formula	case	functional	remark	v_doped/v_undoped (conduction band velocity, supercell folding corrected, at the filling level for one electron per dopant)	unfolded conduction band (CB) weight at the Fermi level for an electron density equal to the dopant density [%]	thallium admixture in the conduction band at the level reached if each dopant gave one electron [%]	CB weight on replaced host atom (undoped, at E_F for n = N_dopant) [%]
Ga-site-doped GaAs (F-43m) with 3.4×10²⁰ Tl atoms per cm³ (1.56% of that sublattice)	periodic dopants in the neutral charge state, lattice vectors of the r2SCAN-relaxed undoped host, spin-orbit effects omitted	LAK on r2SCAN geometries	not checked against measurements	0.99	99	2.2	0.9